First-principles data

| Formula | Case | Theory | Remark | Result |
|---|---|---|---|---|
| InGaZnO4 quenched into the amorphous state at 270 K ps⁻¹ | Ga atom (bonded to 4 O; 3.08 Å from the defect) at interstitial H (charge +1; as a hydroxyl; nearest metals Zn at 2.3 Å, In at 2.5 Å, Zn at 2.8 Å, In at 2.9 Å and Zn at 3.1 Å) | HSE06 on r2SCAN geometries | such values missed their lab check; a learned potential made the glass | ⁷¹Ga QCC (C_Q) 14.4 MHz |
| Ga2O3 (amorphous) | Ga atom (bonded to 5 O at 1.92 to 1.99 Å), defect-free, quenched sample 3 | r2SCAN with semicore states | such values missed their lab check; a learned potential made the glass | ⁷¹Ga QCC (C_Q) 22.4 MHz |
| amorphous gallium zinc oxide with an atomic Ga:Zn ratio of 2:1 | Ga atom (bonded to 4 O; 3.42 Å from the defect) at interstitial H (charge +1; as a hydroxyl; nearest metals Ga at 2.2 Å, Ga at 2.3 Å, Ga at 2.6 Å, Ga at 2.8 Å and Ga at 3.4 Å) | LAK on r2SCAN geometries | such values missed their lab check; a learned potential made the glass | ⁷¹Ga QCC (C_Q) 15.4 MHz |
| amorphous indium gallium oxide with an atomic In:Ga ratio of 1:2 | Ga atom (bonded to 5 O; to 6 O without the defect; 3.71 Å from the defect) at an O vacancy (charge 0; the missing O was bonded to 1 In and 2 Ga; nearest metals Ga at 1.4 Å, Ga at 2.0 Å, In at 2.1 Å, Ga at 3.4 Å and Ga at 3.4 Å) | LAK on r2SCAN geometries | such values missed their lab check; a learned potential made the glass; the sign means little, as η is near 1 | ⁷¹Ga QCC (C_Q) 15.9 MHz |
| amorphous In-Ga-Zn oxide (In:Ga:Zn = 3:1:2) | Ga atom (bonded to 4 O and 1 H; to 5 O without the defect; 2.00 Å from the defect) at an O vacancy holding two H (charge +2; as one H on metal and a hydroxyl; the missing O was bonded to 1 In, 1 Ga and 2 Zn; nearest metals Zn at 1.7 Å, Ga at 2.0 Å, Zn at 2.1 Å, In at 3.0 Å and Ga at 3.4 Å) | r2SCAN | such values missed their lab check; a learned potential made the glass; includes a lasting rearrangement of the glass | ⁷¹Ga QCC (C_Q) 21.5 MHz; η (EFG) 0.50 |
| amorphous gallium zinc oxide with an atomic Ga:Zn ratio of 5:1 | Ga atom (bonded to 5 O at 1.85 to 2.05 Å), defect-free, quenched sample 1 | HSE06 on r2SCAN geometries | such values missed their lab check; a learned potential made the glass | ⁷¹Ga QCC (C_Q) -10.2 MHz |
| amorphous In-Ga-Zn oxide (In:Ga:Zn = 1:1:2) | Ga atom (bonded to 4 O; 3.70 Å from the defect) at an O vacancy holding one H (charge +1; as H on metal; the missing O was bonded to 2 Ga and 1 Zn; nearest metals Ga at 1.8 Å, Ga at 2.1 Å, Ga at 3.2 Å, Zn at 3.4 Å and Zn at 3.4 Å) | LAK on r2SCAN geometries | such values missed their lab check; a learned potential made the glass; includes a lasting rearrangement of the glass | ⁷¹Ga QCC (C_Q) 10.1 MHz |
| a-In–Ga–Zn–O with cation ratio In:Ga:Zn = 1:3:2 | Ga atom (bonded to 4 O; 3.59 Å from the defect) at interstitial H (charge +1; as a hydroxyl; nearest metals Zn at 2.2 Å, Zn at 2.4 Å, Ga at 2.4 Å, Zn at 2.5 Å and Zn at 2.5 Å) | r2SCAN | such values missed their lab check; a learned potential made the glass | ⁷¹Ga QCC (C_Q) -13.3 MHz; η (EFG) 0.82 |